We ran r²SCAN + one-dimensional multiphonon theory with HSE06 coupling on the (V_O–V_O) defect complex in InGaZnO4 [P2/m] (cation-ordered cell, pair of O sites: 3 In + 1 Zn neighbours, average bond length 2.12 Å, and 3 In + 1 Zn neighbours, average bond length 2.12 Å, M = 1 μB at charge +1, M = 0 μB at charge 0, metastable structure in charge state 0) (remark: one charge is never the lowest (negative U); one charge would lose its carrier to a band; other routes probably dominate; such values missed their lab check badly, and real capture can be far faster) and found that its electron capture cross section by direct multiphonon emission at room temperature for the defect in charge state +1 is 5.6e-22 cm² and its σ_p(T = 300 K) for direct multiphonon capture of a hole at a defect of charge 0 is 2.8e-21 cm².
We ran HISS + one-dimensional multiphonon theory with HSE06 coupling on the point defect Ta_Si in β-Si3N4 (spin state with total moment 0 μB for defect charge -1 and 1 μB for defect charge -2) (remark: the spin is unsure; other routes probably dominate; such values missed their lab check badly, and real capture can be far faster) and found that its electron capture cross section by direct multiphonon emission at room temperature for the defect in charge state -1 is 2.5e-20 cm².
We ran r²SCAN + one-dimensional multiphonon theory with HSE06 coupling on Hg on Si's site in 4H-SiC [P63mc] (on the hexagonal site of Si, net spin 1 μB at charge -1 and 0 μB at charge -2) (remark: from an extrapolated curve; other routes probably dominate; such values missed their lab check badly, and real capture can be far faster) and found that its σ_p(T = 300 K) for direct multiphonon capture of a hole at a defect of charge -2 is 2.1e-19 cm².
We ran HSE06 + one-dimensional multiphonon theory on Cd on Ga's site next to a vacancy of N in wurtzite GaN [P63mc] (net spin 0 μB at charge +2 and 1 μB at charge +1) (remark: one charge is never the lowest (negative U); other routes probably dominate; such values missed their lab check badly, and real capture can be far faster) and found that its electron capture cross section by direct multiphonon emission at room temperature for the defect in charge state +2 is 3.2e-20 cm², its electron capture cross section by direct multiphonon emission at 150 K for the defect in charge state +2 is 5.2e-22 cm², its electron capture cross section by direct multiphonon emission at 450 K for the defect in charge state +2 is 7.9e-19 cm², its direct multiphonon rate coefficient for electron capture at room temperature into the defect with initial charge q = +2 is 8.4e-13 cm³/s, its E_a of the electron capture cross section around 300 K, defect initially in charge state +2 is 0.19 eV and its σ_p(T = 300 K) for direct multiphonon capture of a hole at a defect of charge +1 is 7e-19 cm².
We ran DD-r²SCAN + one-dimensional multiphonon theory with HSE06 coupling on the (Nb_Hf–V_O) defect complex in m-HfO2 (O site surrounded by 3 Hf atoms averaging 2.08 Å away, m_tot(q = +3) = 0 μB, m_tot(q = +2) = 1 μB) (remark: the pair isn't bound at some charges; from an extrapolated curve; other routes probably dominate; such values missed their lab check badly, and real capture can be far faster) and found that its electron capture cross section by direct multiphonon emission at room temperature for the defect in charge state +3 is 1.5e-22 cm².
When interstitial Au in alpha-Al2O3 [R-3c] (net spin 0 μB at charge +3 and 1 μB at charge +2, in a metastable form at charge +2) is calculated with r²SCAN + one-dimensional multiphonon theory with HSE06 coupling (remark: the same atoms are lower as another defect; other routes probably dominate; the repulsion is overstated; such values missed their lab check badly, and real capture can be far faster), the σ_p(T = 300 K) for direct multiphonon capture of a hole at a defect of charge +2 is 5.7e-23 cm².
We ran DD-r²SCAN + one-dimensional multiphonon theory with HSE06 coupling on the point defect Cr_Si in α-quartz SiO2 [P3221] (net magnetization 3 μB (q = -1), 4 μB (q = -2), metastable geometry for q = -2) (remark: other routes probably dominate; the repulsion is overstated; such values missed their lab check badly, and real capture can be far faster) and found that its electron capture cross section by direct multiphonon emission at room temperature for the defect in charge state -1 is 2.1e-23 cm².
When the point defect C_i in β-Ga2O3 [C2/m] (net magnetization 1 μB (q = +3), 0 μB (q = +2), metastable geometry for q = +3) is calculated with DD-r²SCAN + one-dimensional multiphonon theory with HSE06 coupling (remark: one charge is never the lowest (negative U); one vibration describes it poorly; the host also self-traps holes; the repulsion is overstated; such values missed their lab check badly, and real capture can be far faster), the σ_p(T = 300 K) for direct multiphonon capture of a hole at a defect of charge +2 is 1e-23 cm².